Calculated properties

Sc on Mo's site in free-standing monolayer 2H-MoSe2 by r2SCAN+rVV10 + spin-orbit coupling (remark: its spin or shape changed in this method; such values missed their lab check) => transition level above valence band (0/-1) 0.65 eV, transition level below conduction band (0/-1) 0.81 eV, transition level relative to the vacuum level (0/-1) -4.83 eV, transition level above valence band (-1/-2) 1.52 eV, transition level below conduction band (-1/-2) -0.05 eV, transition level relative to the vacuum level (-1/-2) -3.96 eV
C-type Y2O3, vacant O site, M_tot = 0 μ_B at q = 0, M_tot = 1 μ_B at q = -1 by HISS (remark: this method missed its lab check) => transition level above valence band (0/-1) 6.10 eV, transition level below conduction band (0/-1) 0.32 eV
interstitial Mo impurity in hydrogenated silicon carbonitride dielectric (amorphous SiCN:H, [H] = 39 at.%), cell average, taking the minimum-energy configuration from each cell by DD-PBE0 on r2SCAN geometries (remark: not checked against measurements; the glass is a bond-switching model) => transition level above valence band (+3/+2) 0.74 eV, transition level above valence band (+2/+1) 1.64 eV, transition level above valence band (+1/0) 2.40 eV
HfO2 (space group Pca21), F atom occupying an O lattice site, O site, CN = 3 (Hf), d_avg = 2.10 Å, M = 0 μB (q = +1), 1 μB (q = 0) by HISS (remark: one charge is never the lowest (negative U); the host itself traps this carrier about as well; this method missed its lab check) => transition level above valence band (+1/0) 6.41 eV, transition level below conduction band (+1/0) 0.56 eV
Si2CN4 (space group Aea2), B atom occupying a C lattice site by HSE (remark: the host's gap may be too narrow; not checked against measurements) => transition level above valence band (0/-1) 1.63 eV, transition level below conduction band (0/-1) 4.18 eV
Si, Tl at a substitutional site by DD-RSH-CAM (remark: spin-orbit coupling matters here, and is left out; may be too deep; a charge may not be stable; a less sure level; this method missed its lab check) => transition level above valence band (+1/0) 0.23 eV, transition level below conduction band (+1/0) 0.85 eV
an extra La atom in organosilicate glass (SiCOH) with CH2 as a quarter of its bridges, mean over cells' lowest sites by r2SCAN+rVV10 on r2SCAN geometries (remark: not checked against measurements; the glass is a bond-switching model) => transition level above valence band (+3/+2) 1.51 eV, transition level above valence band (+2/+1) 1.66 eV, transition level above valence band (+1/0) 4.23 eV
monoclinic ZrO2 (space group P21/c), Te atom occupying an O lattice site, oxygen site having 4 zirconium neighbours, mean distance 2.21 Å, excess of spin-up over spin-down worth 1 μB at charge +5 and 0 μB at charge +4, charge +4 relaxed to a metastable form by HISS (remark: it has rearranged away from the named sites; one charge is never the lowest (negative U); an unsure charge correction; this method missed its lab check) => transition level above valence band (+5/+4) 1.75 eV, transition level below conduction band (+5/+4) 4.38 eV
interstitial S inside the layer in free-standing monolayer WS2 (2H) under 2% biaxial tension by r2SCAN+rVV10 (remark: the carrier is lower when delocalised; the same atoms are lower as another defect; one charge is never the lowest in HSE06 (negative U); such values missed their lab check) => transition level above valence band (0/-1) 1.98 eV, transition level below conduction band (0/-1) -0.51 eV, transition level relative to the vacuum level (0/-1) -3.83 eV
alpha-Si3N4 (space group P31c), Ca on Si's site, on the 6c site with 4 N neighbours at a mean 1.74 Å by DD-RSH-CAM => transition level above valence band (+4/0) 1.36 eV, transition level below conduction band (+4/0) 5.89 eV, transition level above valence band (0/-1) 1.78 eV, transition level below conduction band (0/-1) 5.47 eV, transition level above valence band (-1/-2) 3.52 eV, transition level below conduction band (-1/-2) 3.73 eV
ordered Ga0.125Al0.875N (space group Cm), Ta atom occupying a Ga lattice site, alloy with an ordered atomic arrangement by G₀W₀@r2SCAN + r2SCAN relaxation energies (remark: spin-orbit coupling matters here, and is left out; less sure for a partly filled d or f shell; the host's gap may be too narrow; not converged with the cell's size; not checked against measurements) => transition level above valence band (+2/+1) 3.59 eV
ordered Sc0.125Al0.875N (space group Cm), Zr atom occupying a Sc lattice site, alloy with an ordered atomic arrangement by HSE (remark: less sure for a partly filled d or f shell; the host's gap may be too narrow; this method missed its lab check) => transition level above valence band (+1/0) 4.80 eV, transition level below conduction band (+1/0) 0.57 eV
interstitial O in amorphous In-Ga-Zn oxide (In:Ga:Zn = 10:1:1), at a site where it rests at charge 0 as a peroxide ion, with O bonded to In at 2.28 Å, In at 2.28 Å, and O bonded to Ga at 1.92 Å, In at 2.23 Å, In at 2.60 Å by HSE (remark: a learned potential made the glass; not checked against measurements, and a related check on crystals missed; one site in one model; includes a lasting rearrangement of the glass) => transition level above valence band (0/-2) 1.42 eV
densified a-SiO2 with one extra Zn atom, cell average, taking the minimum-energy configuration from each cell by HSE06 on r2SCAN geometries (remark: not checked against measurements; the glass is a bond-switching model) => transition level above valence band (+2/0) 3.60 eV
A-La2O3, Ni atom occupying a La lattice site, minimum-energy configuration at every charge state by HSE (remark: not checked against measurements) => transition level above valence band (-1/-2) 3.58 eV, pressure coefficient of the transition level's height above the valence band (-1/-2) 39 meV/GPa, pressure coefficient of the transition level's depth below the conduction band (-1/-2) -34 meV/GPa
3R-MoS2, Cu atom occupying a Mo lattice site by DD-RSH-CAM (remark: less sure for a partly filled d or f shell; this method missed its lab check) => transition level above valence band (0/-1) 0.25 eV, transition level below conduction band (0/-1) 1.13 eV, transition level above valence band (-1/-2) 0.84 eV, transition level below conduction band (-1/-2) 0.54 eV
alpha-TeO2 (space group P41212), Ta atom occupying a Te lattice site by r2SCAN with HSE06 band edges (remark: spin-orbit coupling matters here, and is left out; less sure for a partly filled d or f shell; the host's gap may be too narrow; this method missed its lab check) => transition level above valence band (+1/-1) 2.56 eV, transition level below conduction band (+1/-1) 1.61 eV
zinc-blende GeSi (space group F-43m), Rh on Si's site by G₀W₀@r2SCAN + r2SCAN relaxation energies (remark: less sure for a partly filled d or f shell; not converged with the cell's size; not checked against measurements) => transition level above valence band (+1/0) 0.46 eV, transition level above valence band (0/-1) 0.97 eV
wurtzite CdS, Si atom occupying a S lattice site by DD-RSH-CAM (remark: a charge may not be stable) => transition level above valence band (-1/-2) 2.69 eV, transition level below conduction band (-1/-2) 0.12 eV
extra aluminum atom in a low-density model of amorphous SiO2, cell average, taking the minimum-energy configuration from each cell by r²SCAN (remark: not checked against measurements; the glass is a bond-switching model; charge or spin leaves the guest in some cells) => transition level above valence band (+2/+1) 1.40 eV
cassiterite (SnO2), C atom occupying an O lattice site, minimum-energy configuration at every charge state by HSE (remark: not checked against measurements) => transition level above valence band (+2/-1) 2.51 eV, pressure coefficient of the transition level's height above the valence band (+2/-1) 4 meV/GPa, pressure coefficient of the transition level's depth below the conduction band (+2/-1) 51 meV/GPa
antimony–nitrogen-vacancy complex, with antimony on the boron sublattice, in a free-standing hexagonal BN monolayer by rev-vdW-DF2 (remark: such values missed their lab check) => transition level above valence band (+1/0) 0.92 eV, transition level relative to the vacuum level (+1/0) -5.05 eV, transition level above valence band (0/-1) 2.88 eV, transition level relative to the vacuum level (0/-1) -3.10 eV
sinoite (Si2N2O), vacant Si site, total magnetic moment 0 μB for q = 0 and 1 μB for q = -1, metastable configuration at q = -1 by HISS (remark: one charge is never the lowest (negative U); this method missed its lab check) => transition level above valence band (0/-1) 3.58 eV, transition level below conduction band (0/-1) 3.85 eV
3C-SiC, Ta interstitial defect by r2SCAN with HSE06 band edges (remark: a lower state may be missing; spin-orbit coupling matters here, and is left out; less sure for a partly filled d or f shell) => transition level above valence band (+2/+1) 1.69 eV, transition level below conduction band (+2/+1) 0.54 eV, transition level above valence band (+1/0) 2.06 eV, transition level below conduction band (+1/0) 0.17 eV